Calculated properties

As measured, Rh (Fm-3m) has a density of 12.43 g/cm³ (initial density of shock-compression samples) and a cohesive energy of 138 kcal/mol (heat of atomization). r²SCAN gives Rh a calculated density of 12.45 g/cm3, an energy above the convex hull of competing phases of 1 meV/atom, an energy of cohesion of 5.42 eV per atom and a D(EF) of 1.24 per eV per atom.

r²SCAN gives Ba₂SrSeO₆ [Fm3̄m] a self-trapped electron level depth of 2.35 eV, a stabilization energy due to electron self-trapping of 0.89 eV and an energy gain from electron self-localization on a metal or metalloid atom of 0.00 eV.

r²SCAN+rVV10 gives Ag₂HgSnTe₂Se₂ [P1] (spin-paired calculation) an E_form of -0.2 eV per atom.

r²SCAN predicts that LuYO₃ [Pnma] has a calculated density of 7.69 g/cm3, an energy above the convex hull of competing phases of 74 meV/atom and an energy of cohesion of 7.19 eV per atom.

r²SCAN gives a (100)-oriented surface of RuGa₁₅Bi₈P₈ [P1] an E_vac − EF of 4.2 eV.

HSE06 predicts that Ca2CoSi2O7 [P-421m] has a theoretical Eg (direct) of 4.49 eV.

HSE06 predicts that Y₂GaSe [Cmcm] has a theoretical band-gap energy of 0.0 eV.

PBEsol gives CuTa₂Te₄ [P2₁/m] a shear modulus μ of 39 GPa and a Young's modulus of 99 GPa.

r²SCAN predicts that La₂RhSi [Amm2] has an E_form of the lowest-energy stoichiometric antisite pair of 0.09 eV.

r²SCAN+rVV10 gives RbGeI3 [Pm-3m] a magnetic moment of 0.0 μB per atom.

r²SCAN+rVV10 gives a neutral Te vacancy (V_Te) in Ag₂ZrTe₃ [C2/m] a ΔM_tot per vacancy of 0.00 Bohr magnetons.

r²SCAN predicts that the (111) surface of CdRuTe4 [P2/m] has a γ_surf of 0.2 J/m².

r²SCAN, against HSE06's band edges predicts that a Ga interstitial (Gaᵢ) in GeO [P2₁2₁2₁] has a donor level below the CBM of 0.52 eV, an acceptor transition level relative to the valence band maximum of 1.12 eV and an ionization energy of the deepest defect level, measured from the nearer band edge of 0.52 eV.

r²SCAN+rVV10 predicts that Cs₂SnTe₄ [Pnma] has a B0 of 16 GPa.

HSE06 predicts that TiO(SO4) [Pnma] has a magnetic moment of 0.0 μB per atom.

r²SCAN predicts that a (001)-oriented surface of tetragonal LaNbO₄ has a r2SCAN molecular adsorption energy of H₂ of -0.11 eV.

r²SCAN predicts that a (112̄4)-oriented surface of TiAuAl [P6₃/mmc] has an E_vac − EF of 4.2 eV.

HSE06 gives LaAs₂P₃ [P2₁/m] a theoretical band-gap energy of 0.1 eV.

r²SCAN gives Ti4NbN4 [I4/m] an E_form of -1.7 eV per atom.

G0W0 with spin-orbit coupling predicts that Rb₂AgNbSe₄ [Fddd] has a theoretical band-gap energy of 3.1 eV.

r²SCAN gives Sc₅GaS₄ [I4/m] a calculated density of 3.82 g/cm3, an energy above the convex hull of competing phases of 17 meV/atom, an energy of cohesion of 5.31 eV per atom and a D(EF) of 0.34 per eV per atom.

r²SCANh gives KCu7In8S16 [I-4] a theoretical band-gap energy of 1.1 eV.

r²SCAN predicts that a (201)-oriented surface of BaPd₂S₄ [P2₁/m] has a γ_surf of 0.6 J/m².

the study of adsorption in HSE06+D4 (starting from r²SCAN's structures) predicts that a (101̄0)-oriented surface of δ-AuSn has a HSE06-D4 adsorption energy of OH of -0.05 eV, an O adsorption energy (HSE06+D4) of 1.32 eV and an oxygen adsorption energy minus OH adsorption energy from HSE06 with the D4 dispersion correction of 1.37 eV.